DFT results

Formula	Symmetry	System	Functional	Remark	Result
monoclinic SnZrS₂Te₂	Cm	neutral Sn-on-Te antisite defect (site 1 of 3), 24-atom cell	r2SCAN meta-GGA	-	computed widest gap near the Fermi level 0.477 eV; computed gap between filled and empty levels 0.477 eV
triclinic InSb₃S₂Te₄	P1	isolated sheet, 1 layer	rVV10	-	cleavage energy 0.4 J/m2
CaNi5Al7	Imm2	neutral Ca-on-Al antisite (next to 5 Al, 2 Ca and 5 Ni), 26-atom cell, from the pure elements	MACE-MPA-0 (machine-learned potential)	-	formation energy 2.4 eV
tetragonal VTaO₅	P4/n	(100) slab, 10.2 Å film	MS1	doubtful: the cell's symmetry or starting geometry may have kept it from a lower structure	ionization energy 7.3 eV
MoAs2	C2/m	(010) surface, 6.6 Å film	r2SCAN meta-GGA	-	surface energy 1.5 J/m2
monoclinic ordered Rb₀.₅K₁.₅AuP	Pm	neutral P vacancy defect (site 1 of 2), 32-atom cell, from the pure elements	r2SCAN+D3(BJ)	-	formation energy 3.1 eV
cubic antiperovskite Ca₃GeO	-	Zr replacing Ca, 1 in 21	r2SCAN meta-GGA	-	substitution energy 1.9 eV
orthorhombic MnRbCs₂O₄	Imm2	(100) slab, 6.3 Å film	r2SCAN meta-GGA	-	computed band gap 1.5 eV
Cs2GeF2Cl4	I4/mmm	(100) surface, 7.0 Å film	HSEsol+SOC	-	electron affinity 2.8 eV
LaOBr	-	film with its surfaces parallel to the (101) planes, about 14 Å thick, with Bi for the outermost La	GGA-PBEsol	-	electron affinity 3.1 eV
orthorhombic NiCoCa₂N₂	Pmmm	-	DFT-LDA	-	density of states within about 0.4 eV of the Fermi level 0.627 states/eV per atom
monoclinic CuPd₃Ba₃	C2/m	-	MACE-MPA-0 (machine-learned potential)	-	lowest optical phonon at the zone centre (negative if imaginary) 32.84 cm⁻¹
tetragonal SnCdBeSiP₄	I4̄	-	MS2	-	hole mass (harmonic mean over directions) 0.284 m_e
tetragonal Pt₃RuLa₂As₄	P4̄m2	-	r2SCAN meta-GGA	-	lattice constant a 4.360 Å; lattice constant c 10.18 Å
monoclinic Ga₈Ru₃Y₃	C2/m	Pt replacing Ru (4-fold site), 1 in 6	optB88-vdW	-	density of states within about 0.4 eV of the Fermi level 0.503 states/eV per atom
triclinic PtSn₃S₄Se₄	P1	neutral Se-on-Sn antisite defect (site 2 of 3), 24-atom cell, from the pure elements	DFT-LDA	doubtful: it includes the strain energy of another functional's geometry	formation energy 1.7 eV
orthorhombic Pt₅CoW₂	Amm2	-	r2SCAN meta-GGA	-	mean distance from Pt to its 12 nearest neighbours 2.760 Å
tetragonal In₂Ba₃O₅Se	P4/mmm	Bi replacing Se, 1 in 4	DFT-LDA	-	computed gap between filled and empty levels 0.000 eV
cubic IrPdV₁₄	Pm3̄m	-	MACE-MPA-0 (machine-learned potential)	-	volume 14 Å³/atom
cubic Pt₄LaCa	F4̄3m	Ni replacing Pt, 1 in 16	HSE12	-	density of states within about 0.4 eV of the Fermi level 0.488 states/eV per atom
rhombohedral RhCoF₆	R3̄	(112̄0) slab, 5.0 Å film	HISS	-	net magnetic moment 0.5 μB/atom
hexagonal InHf₂N	P6₃/mmc	neutral Hf-on-In antisite defect, 32-atom cell, from the pure elements	HSE06 hybrid DFT	doubtful: it includes the strain energy of another functional's geometry	formation energy 0.8 eV
In₂La₃	-	film with its surfaces parallel to the (010) planes, about 7 Å thick	GGA-PBEsol	-	density of states within about 0.2 eV of the Fermi level 1.254 states/eV per atom
orthorhombic Co₇Ir₅	Pmm2	neutral Co vacancy defect (site 4 of 7), 48-atom cell, Ir-rich	r2SCAN meta-GGA	-	formation energy 1.8 eV
orthorhombic WBa₂O₅	Pnma	vanadium replacing W, 1 in 4	r2SCAN meta-GGA	doubtful	substitution energy 1.9 eV
orthorhombic ordered In₀.₃₇₅Ga₀.₆₂₅P₀.₈₇₅As₀.₁₂₅	Pmm2	Zn replacing Ga (site 4 of 5), 1 in 10	r2SCAN meta-GGA	-	substitution energy 0.8 eV
monoclinic Zn₂Mg₃Sr₄	C2/m	(110) slab, 8.5 Å film	GGA-PBEsol	-	work function 2.7 eV
orthorhombic RuV₃	Cmcm	-	r2SCAN meta-GGA	-	lattice constant a 5.965 Å; lattice constant b 8.386 Å; lattice constant c 4.207 Å
rhombohedral GaNi₂Y	R3̄m	(112̄0) slab, 12.3 Å film	r2SCAN meta-GGA	-	density of states within about 0.2 eV of the Fermi level 0.683 states/eV per atom
orthorhombic ordered Rb₀.₅Cs₀.₅Au₂As	F222	-	HSE06 hybrid DFT	doubtful	refractive index at 589 nm 4.531
D022 Al₃Ta	I4/mmm	Na replacing Ta, 1 in 9	HSEsol+SOC	-	density of states within about 0.4 eV of the Fermi level 0.153 states/eV per atom
trigonal Ni₃RhSe₈	P3̄m1	neutral interstitial Ni, 36-atom cell	DFT-LDA	-	density of states within about 0.4 eV of the Fermi level 0.476 states/eV per atom